Simulation summary

* PtHg2 intermetallic [P4/mmm, No. 123]: PET-OMAD-S (machine-learned potential) bulk modulus 100 GPa